Computed values

When the reaction AlF2* → AlF* + F* on Rh(111) is calculated with harmonic transition-state theory on RPBE//rev-vdW-DF2, the log10 of the forward rate constant in s⁻¹ (200 °C) is -0.6, the log10 of the forward rate constant in s⁻¹ (300 °C) is 1.7, the log10 of the forward rate constant in s⁻¹ (400 °C) is 3.4 and the log10 of the backward rate constant in s⁻¹ (300 °C, per site at unit coverages) is 12.0.
When the reaction CH2C(O)CHC(CH2)O* → CH2C(CH)O* + CH2CO* on Ru(10-15) is calculated with harmonic transition-state theory on r2SCAN+rVV10//rev-vdW-DF2 (remark: the same calculation in rev-vdW-DF2 missed its lab check on barriers), the log10 of the forward rate constant in s⁻¹ (200 °C) is 2.6, the log10 of the forward rate constant in s⁻¹ (300 °C) is 4.5, the log10 of the forward rate constant in s⁻¹ (400 °C) is 5.9 and the log10 of the backward rate constant in s⁻¹ (300 °C, per site at unit coverages) is 5.0.
We ran harmonic transition-state theory on r2SCAN+rVV10//rev-vdW-DF2 on the reaction CH3CHCH* → CH3CCH* + H* on Mo(111) (remark: the same calculation in rev-vdW-DF2 missed its lab check on barriers) and found that its log10 of the forward rate constant in s⁻¹ (200 °C) is 11.0, its log10 of the forward rate constant in s⁻¹ (300 °C) is 11.4, its log10 of the forward rate constant in s⁻¹ (400 °C) is 11.7 and its log10 of the backward rate constant in s⁻¹ (300 °C, per site at unit coverages) is 3.5.